Computed values

DFT (PBEsol) gives tetragonal Sn2ZnBi2 (I4/mmm, tetragonal) an E_form of 0.2 eV atom⁻¹.
r2SCAN+D3(BJ) gives monoclinic GeIBr2 (C2/m, monoclinic) an E_form of -0.8 eV atom⁻¹.
r2SCAN0 predicts that triclinic C8H6O4S2W (P-1, triclinic) (at 3 GPa) has a theoretical minimum direct band gap of 3.119 eV.
SCAN gives trigonal CdZn2Se2Te (P3m1, trigonal) a theoretical minimum direct band gap of 0.206 eV.
DFT (PBEsol) gives monoclinic Cs2Rb2AuBr2Cl (P2/m, monoclinic) an average volume per atom of 42 A^3/atom.
DFT (PBEsol) gives LaScAl2O6 (P4/mmm) (+0.75% shear strain between [100] and [001]) an average electron effective mass of 0.70 m_0.
hybrid DFT (HSE06) gives orthorhombic Co5SnAs2 (Immm, orthorhombic) a density of electronic states g(E) within roughly 0.2 eV on either side of the Fermi level of 0.276 states/eV per atom, a DOS spin polarization near E_F of -5.44 % and a largest single-site spin moment (m_max) of 2.065 μB.
HSE06+D3 gives Br3F (Cmc21) an average volume per atom of 31 A^3/atom.
LAK predicts that rhombohedral MgBe4SSe4 (R3m, rhombohedral) has a theoretical E_gap of 3.0 eV.
HSE06+D3 predicts that monoclinic C4H3N3 (Pc, monoclinic) (+4.5% uniaxial strain along [001]) has a theoretical minimum direct band gap of 5.665 eV, an energy difference ΔE with respect to the unstrained lattice of 2.713 meV/atom and a uniaxial stress σ (positive in tension) of 1.694 GPa.
DFT (r2SCAN) predicts that cubic ZrCu3S4 (P-43m, cubic) (-0.5% biaxial strain in the (001) plane) has a density of electronic states g(E) within roughly 0.2 eV on either side of the Fermi level of 1.020 states/eV per atom, an energy difference ΔE with respect to the unstrained lattice of 0.355 meV/atom and an avg. in-plane stress (+ = tension) of -0.450 GPa.
r2SCAN+D3(BJ) gives kesterite Cu2ZnGeS4 (I-4, tetragonal) a direction-averaged hole mass m_h (harmonic mean) of 0.457 m_0.
r2SCAN+D3(BJ) gives C8H5ClN4 (P-1) (+0.5% biaxial strain in the (001) plane) a longest C bond length in the first coordination shell of 1.471 Å and a lattice strain Δd/d_0 of the (001) planes of -0.384 %.
DFT (PBEsol) gives monoclinic NiPtAg4Cu10 (Pm, monoclinic) (+3% uniaxial strain along [001]) an average volume per atom of 13 A^3/atom.
r2SCAN+D3(BJ) predicts that orthorhombic PbLi4P2 (Cmmm, orthorhombic) has an E_form of -0.3 eV atom⁻¹.
DFT (PBEsol) gives orthorhombic Pd4ZnAg2 (Immm, orthorhombic) a theoretical E_gap of 0.0 eV.